Computed values

| Formula | Space group | Case | Functional | Remark | Result |
|---|---|---|---|---|---|
| MnAl2Ge | #63 | - | DFT-PBEsol | - | heat of formation -0.18 eV/atom |
| ordered AlP0.4As0.6 | #119 | under 1 GPa pressure | DFT-PBEsol | - | median ħω of optical transitions 4.484 eV |
| Ru2RhAgAl6 | #38 | - | DFT (LDA) | doubtful: it includes the strain energy of another functional's geometry | heat of formation -0.59 eV/atom |
| MgVO3 | #148 | collinear AFM, moments changing sign from one (10-10) plane to the next | DFT-HSE06 | - | calculated energy band gap 3.08 eV |